Computed values

[r2SCAN on r2SCAN+rVV10 geometries] (101) surface of α-cristobalite SiO2 with a single-silanol density of 4.9 nm⁻², Sb atom (in C2H6NSb; bonded to N, and to O of the surface) of the adsorbed product of the step O-Sb(NMe2)2* + H → O-Sb(NMe2)* + HNMe2 (earlier: Sb(NMe2)3 binds at O-H and loses NMe2 as HNMe2), coverage 0.61 per nm² (remark: the product may have lower forms): Sb Bader charge (ground state) = 1.16 e, Sb atomic spin moment (ground state) = 0.37 μ_B
[r2SCAN] trimolybdenum silicide (Mo3Si) (Pm-3n), one extra Sb atom, having taken the site of one Si, which it pushed off: QTAIM atomic charge q(Sb) = -0.57 e, Sb site moment, m(Sb) = 0 μ_B, relaxation volume = 28.4 Å^3, minimum Sb-Mo distance = 2.77 angstrom
[r2SCAN] Sb substituting for W in amorphous W2C, mean over sites (remark: a learned potential made the glass): Bader effective charge of Sb, positive for electron loss = 0.10 e, Sb Bader volume = 18.1 Å^3, m_Sb = 0 μ_B, first-neighbour distance of the Sb atom = 2.49 angstrom